Crystal, Space group, Case, Method, Result
S7Sn5, P-3m1, -, r2SCAN, electronic density of states near the Fermi level (within about 0.4 eV) 0.353 states/eV per atom
CdCu2Pt4Sc8Zn, P2/m, biaxially strained by -2.4% in the (001) plane, HSE06, electronic density of states near the Fermi level (within about 0.4 eV) 0.452 states/eV per atom; E_strain 13.32 meV atom⁻¹; mean biaxial stress (tension positive) -4.945 GPa